{"compound": "α-AlF3(11-20)", "system": "ligand transfer F* + TiCl4 → Cl* + TiFCl3, which hands Cl to a top Al atom (originally bonded to 5 F), 1.39 nm² supercell", "method": "rev-vdW-DF2//r²SCAN+rVV10", "remark": "r2SCAN+rVV10 missed its lab check on barriers; a higher saddle may lie on the way; a lower path may exist", "transition-state energy vs. reactants at infinite separation [eV]": -0.80, "backward barrier from the adsorbed product state [eV]": 0.39, "overall energy barrier, desorption included (largest energy rise from any state to any later state) [eV]": 1.31}
{"compound": "Ca and Zr co-doped wurtzite AlN (25% and 25% of cation sites, respectively)", "system": "fully relaxed Al24Ca12Zr12N48 supercell, one special quasi-random structure", "method": "DFT (r2SCAN)", "remark": "the same calculation in r2SCAN+rVV10 missed its lab check", "ε∞ perpendicular to c": 5.37, "extraordinary component of the high-frequency dielectric tensor, E ∥ c": 5.54}
{"compound": "CaF2-type platinum dialuminide", "method": "RPBE + Boltzmann transport with electron-phonon scattering", "remark": "the same calculation in r2SCAN missed its lab check on Hall coefficients for a constant mean free path", "ordinary Hall effect (OHE) coefficient at 295 K (weak field, negative for electrons) [×10⁻¹⁰ m³/C]": 1.35, "phonon-limited Hall mobility μH at 295 K [cm² V⁻¹ s⁻¹]": 19}
{"compound": "amorphous SiO2 with 4.1 OH/nm²", "system": "band of the antisymmetric Si-O stretch of O bonded to two Si (one mode per cell) at the reacting site after the step O-H* + Si(nPr)(OMe)3 → O-Si(nPr)(OMe)2* + MeOH, 1.5 nm² surface cell", "method": "r²SCAN+rVV10", "remark": "such values missed their lab check in r2SCAN+rVV10; one small patch, and a learned potential made the glass; the product may have lower forms", "ω_harm [1/cm]": 1166, "ω_harm (D in place of H) [1/cm]": 1173}
{"compound": "the reaction H2O* + O* → 2 OH* on N/Ti-terminated TiN(100)", "method": "harmonic transition-state theory on RPBE//rev-vdW-DF2", "log10 of the reverse reaction rate per site in s⁻¹ at unit coverages and 300 °C": 7.2}
{"compound": "gas-phase electron–GaCl2(NC4H8) collision process yielding the GaCl(NC4H8)⁺ fragment ion, a neutral Cl atom and 2 free electrons", "system": "ligand: pyrrolidino", "method": "PBE0-D3(BJ)//ωB97X-D3(BJ)", "remark": "not checked against measurements", "thermodynamic energy threshold E_thr at 0 K [eV]": 11.33}
{"compound": "O in place of one Ni atom in the top plane of the ferromagnetic Ni(100) surface", "system": "O relaxes off the site", "method": "rev-vdW-DF2", "remark": "this method missed its lab check on pure metals", "E_f(O_Ni) referenced to H2O(g) − H2(g) and to FM bulk Ni [eV]": 0.15, "segregation energy relative to the equivalent site 5.2 Å below the surface (negative if this site is favored) [eV]": -2.80}
{"compound": "V_O near the a-Al2O3/a-In3GaZn2O8 interface", "system": "5.2 Å into the amorphous Al2O3 from interface 1, total charge +1, reaction: H in the O vacancy → the vacancy + H on a nearby anion", "method": "r²SCAN + harmonic transition-state theory", "remark": "one path at one site in one model; only H's modes are counted; no tunnelling; not checked against measurements", "deuterium kinetic isotope effect (kH/kD) on the forward rate constant at 125 °C": 1.5, "deuterium kinetic isotope effect (kH/kD) on the forward rate constant at 400 °C": 1.4, "hydrogen/deuterium rate ratio of the back reaction at 125 °C": 3.7, "hydrogen/deuterium rate ratio of the back reaction at 400 °C": 2.3}
{"compound": "zincblende Ge0.5Si0.5", "system": "Er atom occupying a Si lattice site (Er_{Si}), ordered structure, charge state +1, off-center Er, free-carrier scattering neglected, defect concentration 1 × 10²⁰ cm⁻³", "method": "r²SCAN + T-matrix and Boltzmann transport", "remark": "this method missed its lab check on dopants that give free carriers; rough, as its electronic state depends on the k-points; the real, disordered material conducts heat much less well; sensitive to a small gap between the defect's levels", "κph at 300 K for a 20 nm phonon-boundary scattering length [W/(m·K)]": 6.41, "κph at 300 K for a 100 nm phonon-boundary scattering length [W/(m·K)]": 11.0, "κph at 300 K for a 1000 nm phonon-boundary scattering length [W/(m·K)]": 15.3}
{"compound": "dissociation of adsorbed AlCl2 into adsorbed AlCl and Cl on the Al/Co-terminated CoAl(110) surface", "method": "rev-vdW-DF2", "breaking Al-Cl bond distance at the TS [angstrom]": 2.54, "magnitude of the TS imaginary frequency with the slab atoms held fixed [1/cm]": 17, "total net Bader charge of the adsorbed species in the TS geometry [e]": 0.26, "ΔZPE‡ (forward) [eV]": -0.01}
{"compound": "decomposition step of surface-bound cyclic C(CHCH3)CHCHCHCH to cyclic C(CHCH2)CHCHCHCH plus adsorbed H on Ir(211)", "method": "rev-vdW-DF2", "remark": "not checked against measurements", "reaction energy at infinite separation of the adsorbed species [eV]": -0.57}
{"compound": "free-standing (100) slab of monoclinic (P21/c) ZrO2 with 6 cation layers", "system": "surface excess of 1 O per 28 Å² on each side, as peroxo species", "method": "HSE06 on r²SCAN+rVV10 geometries", "remark": "this method missed its lab check; the k-mesh can miss a band edge", "IE from the bulk valence band edge (two-face mean) [eV]": 8.64}
{"compound": "reduced-density amorphous InGaZnO4 (ρ = 4.75 g cm⁻³)", "system": "O atom (bonded to 2 In, 1 Ga and 1 Zn; 2.86 Å from the defect) at an O vacancy holding one H (charge +1; as H on metal; the missing O was bonded to 2 In and 1 Ga; nearest metals Ga at 1.8 Å, In at 2.3 Å, In at 2.4 Å, Ga at 3.3 Å and Zn at 3.4 Å)", "method": "HSE06 on r²SCAN geometries", "remark": "such values missed their lab check; a learned potential made the glass", "¹⁷O quadrupolar coupling constant C_Q [MHz]": 1.16}
{"compound": "CNH2* → NH2* + C* on Mo(321)", "method": "optB88-vdW//rev-vdW-DF2", "remark": "the same calculation in rev-vdW-DF2 missed its lab check", "activation energy from the adsorbed reactant [eV]": 0.82}
{"compound": "gas-phase reaction [ZnH(NEtMe)]2 → 2 ZnH(NEtMe)", "method": "ωB97M(2)//PBE0-D3(BJ)", "remark": "not checked against measurements", "heat of dissociation at 298 K [kJ mol⁻¹]": 146.5}
{"compound": "c-[C(C(CH2)(CH3))CH(O)CHC(CH2)CHCH]* + O* → c-[C(C(CH2)2)CH(O)CHC(CH2)CHCH]* + OH* on Ru(0001)", "method": "optB88-vdW//rev-vdW-DF2", "remark": "the same calculation in rev-vdW-DF2 missed its lab check", "ΔE‡ from the separately adsorbed reactants [eV]": 1.21}
{"compound": "amorphous phase of In-Ga-Zn-O with 1:3:2 cation stoichiometry", "system": "O atom (bonded to 3 Ga; 2.82 Å from the defect) at an O vacancy holding one H (charge -1; as H on metal; the missing O was bonded to 3 Ga; nearest metals Ga at 1.6 Å, Ga at 1.8 Å, Ga at 2.1 Å, Ga at 3.4 Å and Ga at 3.6 Å)", "method": "DFT (r2SCAN)", "remark": "such values missed their lab check; a learned potential made the glass; metals trap two of the electrons, and in HSE06 such forms are almost never as stable as charge +1; the sign means little, as η is near 1", "¹⁷O quadrupolar coupling constant C_Q [MHz]": -4.20, "EFG asymmetry parameter η": 0.97}
{"compound": "hydroxylated rutile SnO2(110), with 4.7 terminal OH and 4.7 bridging OH per nm², after adsorbing 1.6 HF per nm²", "system": "removal of one surface atom as H2O(g), 1.29 nm² supercell", "method": "RPBE//r²SCAN+rVV10", "remark": "not checked against measurements; an upper bound; sensitive to the slab's thickness", "minimum removal energy over the sites sampled, any ligands coming from the surface [eV]": 0.41}
{"compound": "amorphous Al2O3 with 7.2 OH groups/nm²", "system": "surface O atom (bonded to H and Al, and to Al of the adsorbate; 0.5 Å below the adsorbate-free surface's top heavy atom) beside intact adsorbed AlMeCl2, surface concentration Γ = 0.90 nm⁻²", "method": "r²SCAN on r²SCAN+rVV10 geometries", "remark": "one small patch, and a learned potential made the glass; the surface is metastable, as it has a lower form", "ground-state partial charge on O from Bader analysis [e]": -1.51, "Bader charge on O in the core-hole state, including the charge of the hole [e]": -0.91}
{"compound": "gas-phase dipolar dissociation e⁻ + VI → V⁺ + I⁻ + e⁻", "method": "ωB97M-V//ωB97X-D3(BJ)", "remark": "not checked against measurements", "thermodynamic energy threshold E_thr at 0 K [eV]": 6.59}
{"compound": "yttrium-doped ZrO2, monoclinic P21/c polymorph, 6.25% cation-site substitution, 1.56% of O sites vacant as compensation", "system": "in-plane lattice fixed to the polar phase's (001) plane at -1% biaxial strain, most stable orientation of this phase, one Zr30Y2O63 special quasirandom structure", "method": "DFT (r2SCAN)", "remark": "not checked against measurements", "mean static relative permittivity at constant strain": 19.1, "static permittivity normal to the film at fixed strain, with its long axis along the film's normal and its twofold axis in the film's plane": 16.5, "⟨ε∞⟩": 4.78, "minimum principal value of the static relative permittivity tensor at fixed strain": 16.2, "second-largest principal static permittivity at constant strain": 20.2, "ε_max^S (static, largest principal value)": 20.9}
{"compound": "ZrN", "space_group": "Fm-3m", "system": "free-standing 0.65 nm thick (110) film, 4 atomic layers, 300 K, current along [001]", "method": "DFT (r2SCAN)", "remark": "not checked against measurements; magnetic here, unlike the bulk, perhaps spuriously; functionals differ widely on its moments", "ballistic electrical conductance per unit width with a rigid -0.2 eV shift of the Fermi level [G₀/nm]": 4.79, "ballistic electrical conductance per unit width with a rigid -0.1 eV shift of the Fermi level [G₀/nm]": 5.58, "ballistic electrical conductance per unit width with a rigid +0.1 eV shift of the Fermi level [G₀/nm]": 6.72, "ballistic electrical conductance per unit width with a rigid +0.2 eV shift of the Fermi level [G₀/nm]": 7.29}
{"compound": "gaseous SnCl2(OiPr)", "system": "name: dichloro(isopropoxo)tin", "method": "ωB97M-V without VV10//ωB97X-D3(BJ)", "net dipole moment [D]": 2.91}
{"compound": "Gd_Hf at the head-to-tail 90° (011) DW in o-HfO2 (Pca21)", "system": "b–c exchange twin via (a,c,b), q = -1, defect at x = 0, y = 0, z = 0 in the non-polar parent cell, areal defect density on the wall 1/(74 Å²)", "method": "HSE06 on r²SCAN+rVV10 geometries", "remark": "not checked against measurements; the periodic cell distorts the wall's potential step; the wall slides freely from some places; uncorrected for its images' field, which can attract the wall", "defect binding energy at the domain wall, where positive values favor binding [eV]": 0.039}
{"compound": "Pca2₁ Hf0.5Zr0.5O2 with 3.12% Mg on cation sites, compensated by vacancies on 1.56% of O sites", "system": "film orientation (001), biaxial strain -1%, one Zr16Hf15MgO63 SQS, switching path: uniform, polar ↔ spacer layer swap", "method": "HSE06 on r²SCAN+rVV10 geometries", "remark": "not checked against measurements", "polarisation switching barrier [meV per formula unit]": 55.5}
{"compound": "reactant complex of the gas-phase abstraction Al(CH3CH(CH3)O)(CH3)2 + CH3 → Al(CH3CH(CH2)O)(CH3)2 + CH4", "system": "S = 1/2", "method": "ωB97M-V//ωB97X-D3(BJ)", "remark": "not checked against measurements", "H − H(separated reactants) at 298 K [kJ mol⁻¹]": -22.8}
{"compound": "O vacancy with added NH near the a-HfO2/a-InGaZn4O7 interface", "system": "0.6 Å from interface 1 on the amorphous InGaZn4O7 side", "method": "HISS", "remark": "one site in one model; the passivant doesn't stay bonded at the defect; the same calculation in HSE06 missed its lab check", "(+3/0) charge transition level above the a-InGaZn4O7 VBM [eV]": 1.97}
{"compound": "Ca and Hf co-doped wurtzite GaN (4.17% and 4.17% of cation sites, respectively)", "system": "fully relaxed Ga44Ca2Hf2N48 supercell, one special quasi-random structure", "method": "DFT (PBEsol)", "remark": "not checked against measurements", "static dielectric tensor component ε11 = ε22 at constant strain (3 ∥ c)": 10.45, "c-axis static dielectric constant, strain-clamped": 11.90}
{"compound": "germanium-doped InAs (F-43m) with a dopant concentration of 5.6×10²⁰ atoms/cm³ (3.12% of the arsenic replaced)", "system": "ordered doping with neutral centers, lattice parameters constrained to undoped r2SCAN+rVV10 values, excluding spin-orbit coupling", "method": "HSE06 on r²SCAN geometries", "remark": "this method missed its lab check", "increase in the optical gap ΔEg,opt (undoped host, rigid bands, equal hole density) [eV]": 0.387, "optical effective mass of the undoped host at the same hole concentration in the rigid-band approximation [m0]": 0.450, "unscreened intraband plasma energy ħω_p of the dopant-free host with the Fermi level rigidly shifted to the same hole density [eV]": 1.30}
{"compound": "gas-phase reaction SiH3(NiPr2) → SiH4 + iPrN=CMe2", "method": "ωB97M(2)//PBE0-D3(BJ)", "remark": "not checked against measurements", "ΔH‡ (298 K), one step [kJ mol⁻¹]": 296.2}
{"compound": "amorphous HfO2 with 6.7 OH per nm²", "system": "reaction [C4H9S]* + Hf(MeCp)2Me2 → Me* + [C4H9S]Hf(MeCp)2Me (Hf(MeCp)2Me2 = dimethylbis(methylcyclopentadienyl)hafnium) at a full inhibitor layer of butanethiol (bound by BuSH + OH* → C4H9S* + H2O; 3.3 per nm²), 1.19 nm² cell", "method": "ωB97M-V//r²SCAN+rVV10", "remark": "not checked against measurements; one patch of a glass that a learned potential made; the separated products may be too high", "ΔE_rxn (separated reactants → separated products) [eV]": 0.41}
{"compound": "gas-phase reaction WCl4 + H2 → WHCl3 + HCl", "method": "CCSD(T)//PBE0-D3(BJ)", "remark": "not checked against measurements", "heat of reaction at 298 K (ΔH, negative if exothermic) [kJ mol⁻¹]": 91.1}